First-principles data

Ga3AlLi4O8 [P-3m1, trigonal] by MACE-MPA-0 (machine-learned potential) => lowest ω_opt(Γ) (< 0 if imaginary) -201.7 cm-1
InTlS2-III [P63/mmc, hexagonal] by MACE-MPA-0 (machine-learned potential) => lowest ω_opt(Γ) (< 0 if imaginary) 29.28 cm-1
WC-type TaAs, -3% (0001) biaxial strain by optB88-vdW => lowest ω_opt(Γ) (< 0 if imaginary) 234.1 cm-1
CoRhRuNb [Pmmm, orthorhombic] by PET-OMat-S (machine-learned potential) => lowest ω_opt(Γ) (< 0 if imaginary) 147.1 cm-1
BiSn5Cu3Au3 [P3m1, trigonal] by PET-OMAD-S (machine-learned potential) => lowest ω_opt(Γ) (< 0 if imaginary) 33.13 cm-1
Fe5Ni [P-3m1] by MACE-MPA-0 (machine-learned potential) => lowest ω_opt(Γ) (< 0 if imaginary) 44.40 cm-1
2H-SnS2, -1% (0001) biaxial strain by vdW-DF-cx => lowest ω_opt(Γ) (< 0 if imaginary) 204.9 cm-1
MgLiSn [F-43m] by PBE+D3(BJ) (remark: doubtful) => lowest ω_opt(Γ) (< 0 if imaginary) 169.8 cm-1